PBE predicts that Al5PAs2Sb2 (R3m) has a directional harmonic mean hole mass ⟨1/m_h*⟩⁻¹ of 0.223 m_0.

rVV10 gives SnGe4SeTe4 (R3m) (+2.4% biaxial strain in the (0001) plane) (remark: doubtful) a directional harmonic mean hole mass ⟨1/m_h*⟩⁻¹ of 0.203 m_0.

PBE+D3(BJ) gives HfTiF8 (P2) (remark: doubtful) a directional harmonic mean hole mass ⟨1/m_h*⟩⁻¹ of 5.953 m_0.

PBE predicts that SnTeO4 (Cmmm) has a directional harmonic mean hole mass ⟨1/m_h*⟩⁻¹ of 0.625 m_0, a VRH shear modulus G of 64.81 GPa, a Hill-averaged Young's modulus of 170.7 GPa, a Poisson's ratio (Voigt–Reuss–Hill average) of 0.317 and a polycrystalline P-wave velocity of 6.225 km s⁻¹.

PBE gives monoclinic HfO2 (P2_1/c, no. 14) (at 2.5 GPa) a directional harmonic mean hole mass ⟨1/m_h*⟩⁻¹ of 2.422 m_0.

PBEsol gives TiGeC2 (P3m1) a directional harmonic mean hole mass ⟨1/m_h*⟩⁻¹ of 1.284 m_0.

r2SCAN+rVV10 predicts that ZnMgSi2N4 (Pc, no. 7) has a directional harmonic mean hole mass ⟨1/m_h*⟩⁻¹ of 1.127 m_0.

PBEsol predicts that Sc2ZnSnO6 (P-6m2) has a directional harmonic mean hole mass ⟨1/m_h*⟩⁻¹ of 6.475 m_0.

SCAN predicts that GaIn4P4As (R3m) has a directional harmonic mean hole mass ⟨1/m_h*⟩⁻¹ of 0.139 m_0.

PBEsol predicts that TiCu2Cs2Se4 (P4_2/mcm, no. 132) (at 1.5 GPa) (remark: doubtful) has a directional harmonic mean hole mass ⟨1/m_h*⟩⁻¹ of 1.096 m_0.

optB88-vdW predicts that CuAu-I AlGaAs2 has a directional harmonic mean hole mass ⟨1/m_h*⟩⁻¹ of 0.124 m_0, a VRH shear modulus G of 40.38 GPa, a Hill-averaged Young's modulus of 99.95 GPa, a Poisson's ratio (Voigt–Reuss–Hill average) of 0.237 and a Vickers hardness (empirical model) of 6.098 GPa.

optB88-vdW predicts that Cs2NaYCl6 (Fm-3m) (on the lattice of Cs2NaLaCl6) (remark: doubtful) has a directional harmonic mean hole mass ⟨1/m_h*⟩⁻¹ of 1.971 m_0.